Computed values

rhombohedral In₄Ga₃PAs₆ in R3m, rhombohedral was studied in PBE, where its unit-cell edge length a equals 4.222 Å and its cell parameter along the c axis equals 72.54 Å.
MnCrGa2 in Fm-3m was studied in LDA, where its magnetization M equals 1.04 μB/atom.
Within PBE, a tetragonal HfVO₄(110) slab in I4₁md, tetragonal (4.7 Å thick film) is found to have a ⟨d_NN⟩ of 1.841 Å, a film thickness (nucleus to nucleus) of 4.309 Å and a separation of the closest pair of atoms of 1.773 Å.
trigonal ordered In₀.₅Al₀.₅P₀.₅As₀.₅ in P3m1, trigonal was studied in HSE03, where its theoretical band gap E_g equals 1.25 eV.